Calculated properties

Rh8Sr3B6 [Fmmm]
functional: DFT-r2SCAN
superconducting Tc (mu* = 0.10): 0.00 K
superconducting Tc (mu* = 0.16): 0.00 K

CuHfSi2 [P4/nmm]
functional: PBEsol + SOC
superconducting Tc (mu* = 0.10): 0.45 K
superconducting Tc (mu* = 0.16): 0.00 K

NiHf2 [I4/mcm]
functional: DFT-r2SCAN
superconducting Tc (mu* = 0.10): 0.15 K
superconducting Tc (mu* = 0.16): 0.00 K

TiZr3N4 [R-3m]
functional: DFT-r2SCAN
superconducting Tc (mu* = 0.10): 16 K
superconducting Tc (mu* = 0.16): 10 K

Al4Pt3IrLa2 [P-4m2]
functional: DFT-r2SCAN
superconducting Tc (mu* = 0.10): 3.7 K
superconducting Tc (mu* = 0.16): 1.8 K

Au2Ca [Imma]
functional: PBEsol + SOC
superconducting Tc (mu* = 0.10): 0.00 K
superconducting Tc (mu* = 0.16): 0.00 K

Ru2Si [Pnma]
functional: DFT-r2SCAN
superconducting Tc (mu* = 0.10): 1.6 K
superconducting Tc (mu* = 0.16): 0.36 K

ScMg2Rh3 [P-3m1]
functional: DFT-r2SCAN
superconducting Tc (mu* = 0.10): 0.00 K
superconducting Tc (mu* = 0.16): 0.00 K